Calculated properties

We ran r2SCAN on an O atom (bonded to 2 In and 1 Ga; 3.39 Å from the defect) at interstitial H (charge -1; as a hydroxyl; nearest metals Ga at 2.3 Å, Ga at 2.6 Å, In at 2.9 Å, Ga at 2.9 Å and Zn at 3.0 Å) in non-crystalline InGaZnO4 formed by cooling at 270 kelvin per picosecond (remark: not checked against measurements; a learned potential made the glass; metals trap two of the electrons, and in HSE06 such forms are almost never as stable as charge +1; includes a lasting rearrangement of the glass; without the cell's charged background, about 0.2 eV higher per unit of positive charge; with the core hole its sign may differ) and found that its initial-state O 1s core-level binding energy shift relative to the O average in the defect-free film is 0.17 eV and its initial-state O 1s core-level binding energy shift relative to the same atom in the defect-free structure is -0.31 eV.